Simulation summary

A freestanding (100) thin film (t = 1.07 nm) of cubic Al2Sc (No. 227) (11 atomic layers, both faces Al-terminated) was studied in PBEsol on rescaled r²SCAN geometries, where its N(E_F) equals 0.782 states/(eV atom).
Within DFT-PBEsol, random substitution of aluminum by magnesium in cubic IrAl (No. 221) (11.8 per 100 lattice sites, or 24% of the Al sites) is found to have a N(E_F) of 0.13 states/(eV atom).